Compound & Space group & Functional & Remark & Result \\
\hline
KLiCu2Cl4 & I222 & mBEEF & doubtful: it includes the strain energy of another functional's geometry & E_form -1.38 eV per atom \\
LaRuFeP2 & I-4m2 & DFT (LDA) & - & density of electronic states g(E) within roughly 0.2 eV on either side of the Fermi level 0.671 states/eV per atom \\